{"formula": "amorphous In-Ga-Zn oxide (In:Ga:Zn = 3:2:1)", "case": "O atom (bonded to 3 In and 1 Zn at 1.96 to 2.25 Å), defect-free, quenched sample 6", "xc": "r²SCAN", "remark": "such values missed their lab check; a learned potential made the glass", "oxygen-17 quadrupolar coupling C_Q [MHz]": 2.71, "quadrupolar asymmetry": 0.65}